We ran r2SCAN on the (001) surface of CsHg2GaSe4 (cesium mercury gallium selenide) [I222, No. 23] (slab thickness = 9.1 Å) and found that its surface energy per unit area is 0.14 J m⁻².
When beta-Cu3Ti(100) surface (slab thickness = 8.5 Å) is calculated with WC (remark: doubtful: it includes the strain energy of another functional's geometry), the surface energy per unit area is 2.24 J m⁻².
We ran r2SCAN on the (110) surface of Rh2ZnGe [Fm-3m] (8.4 Å film) and found that its surface energy per unit area is 1.30 J m⁻².
We ran HISS on the (100) surface of ScZr2Zn5 [I4/mmm] (11.1 Å film) (remark: doubtful: it includes the strain energy of another functional's geometry) and found that its surface energy per unit area is 1.65 J m⁻².
We ran CHGNet 0.3.0 (machine-learned potential) on intermetallic Mg2Tl(10-10) surface [P-62m, No. 189] (slab thickness = 7.0 Å) and found that its surface energy per unit area is 0.26 J m⁻².
We ran HSE06 on intermetallic NiCu3(100) surface [I4/mmm, No. 139] (slab thickness = 3.6 Å) (remark: doubtful: it includes the strain energy of another functional's geometry) and found that its surface energy per unit area is 1.64 J m⁻².
When the (001) surface of Rh2Ni3 [Immm] (19.2 Å film) is calculated with PET-OMat-S (machine-learned potential), the surface energy per unit area is 2.12 J m⁻².
When rock-salt neptunium monoselenide(110) surface (slab thickness = 10.1 Å) is calculated with LDA (remark: doubtful: it includes the strain energy of another functional's geometry), the surface energy per unit area is 1.50 J m⁻².
When the (100) surface of Ni2Ge3O8 [C2/m] (9.4 Å film) is calculated with MACE-MPA-0 (machine-learned potential), the surface energy per unit area is 0.78 J m⁻².
We ran LDA on the (110) surface of TaNbVW [F-43m] (11.2 Å film) (remark: doubtful: it includes the strain energy of another functional's geometry) and found that its surface energy per unit area is 2.81 J m⁻².
When the (11-20) surface of Al2WO6 (aluminum tungsten oxide) [P-31m, No. 162] (slab thickness = 4.8 Å) is calculated with LDA (remark: doubtful: it includes the strain energy of another functional's geometry), the surface energy per unit area is 1.67 J m⁻².
When intermetallic Nb3Ir4Zn(110) surface [P4/mmm, No. 123] (slab thickness = 8.1 Å) is calculated with PBEsol, the surface energy per unit area is 2.83 J m⁻².
We ran optB88-vdW on the (0001) surface of MnIr2Al4 [R-3m] (13.4 Å film) (remark: doubtful: it includes the strain energy of another functional's geometry) and found that its surface energy per unit area is 1.83 J m⁻².
When the (111) surface of rubidium hexaiodopalladate(IV) [Fm-3m, No. 225] (slab thickness = 12.8 Å) is calculated with LAK (remark: doubtful: it includes the strain energy of another functional's geometry), the surface energy per unit area is 0.10 J m⁻².
We ran r2SCAN on intermetallic MoPd2(0001) surface [R-3m, No. 166] (slab thickness = 13.5 Å) and found that its surface energy per unit area is 1.19 J m⁻².
When intermetallic RhCo4Ga5(110) surface [P4/mmm, No. 123] (slab thickness = 8.2 Å) is calculated with HSE06 (remark: doubtful: it includes the strain energy of another functional's geometry), the surface energy per unit area is 1.11 J m⁻².
When intermetallic BaPdInSn2(100) surface [I4mm, No. 107] (slab thickness = 7.3 Å) is calculated with LDA (remark: doubtful: it includes the strain energy of another functional's geometry), the surface energy per unit area is 0.90 J m⁻².
When the (110) surface of Nb2CrRuN2 (niobium chromium ruthenium nitride) [P4mm, No. 99] (slab thickness = 4.3 Å) is calculated with MACE-MPA-0 (machine-learned potential), the surface energy per unit area is 1.83 J m⁻².
We ran r2SCAN+SOC on intermetallic Zr6MoAg(100) surface [C2/m, No. 12] (slab thickness = 9.3 Å) (remark: doubtful: it includes the strain energy of another functional's geometry) and found that its surface energy per unit area is 1.60 J m⁻².
We ran PET-OMat-S+D3(BJ) (machine-learned potential) on the (11-20) surface of MgHgZn2Te4 (magnesium mercury zinc telluride) [P3m1, No. 156] (slab thickness = 8.8 Å) and found that its surface energy per unit area is 0.34 J m⁻².
We ran HSE06 on In3Se2S2(010) surface [C2/m, No. 12] (slab thickness = 3.9 Å) (remark: doubtful: it includes the strain energy of another functional's geometry) and found that its surface energy per unit area is 0.26 J m⁻².
When the (11-20) surface of TiNbC (titanium niobium carbide) [R3m, No. 160] (slab thickness = 6.2 Å) is calculated with r2SCAN, the surface energy per unit area is 3.13 J m⁻².
We ran PBEsol on intermetallic V4NiGa(010) surface [Cmmm, No. 65] (slab thickness = 6.2 Å) and found that its surface energy per unit area is 3.53 J m⁻².
We ran r2SCAN on the (10-10) surface of CaAs (calcium arsenide) [P-62m, No. 189] (slab thickness = 11.3 Å) and found that its surface energy per unit area is 0.97 J m⁻².
When intermetallic Co2PdNi(11-20) surface [P-6m2, No. 187] (slab thickness = 3.8 Å) is calculated with r2SCAN, the surface energy per unit area is 2.01 J m⁻².
When the (10-11) surface of In6Al7 [R-3m] (4.8 Å film) is calculated with HISS (remark: doubtful: it includes the strain energy of another functional's geometry), the surface energy per unit area is 0.67 J m⁻².
When the (101) surface of Sc3SnO (scandium tin oxide) [P4/mbm, No. 127] (slab thickness = 12.7 Å) is calculated with HSE06 (remark: doubtful: it includes the strain energy of another functional's geometry), the surface energy per unit area is 1.15 J m⁻².
We ran EAM (force field) on intermetallic Ti3MoAl2(10-10) surface [P-3m1, No. 164] (slab thickness = 11.6 Å) and found that its surface energy per unit area is 1.34 J m⁻².
When the (100) surface of RhCo [I41/amd] (3.6 Å film) is calculated with PET-OMat-S (machine-learned potential), the surface energy per unit area is 2.25 J m⁻².
When the (11-20) surface of La2PtSe [R-3m] (12.4 Å film) is calculated with r2SCAN, the surface energy per unit area is 0.95 J m⁻².
When the (110) surface of NbW4Mo [Amm2] (7.8 Å film) is calculated with PBEsol, the surface energy per unit area is 3.66 J m⁻².
When CuSr2Ge2O7(100) surface [P-421m, No. 113] (slab thickness = 8.3 Å) is calculated with SOGGA (remark: doubtful: it includes the strain energy of another functional's geometry), the surface energy per unit area is 1.48 J m⁻².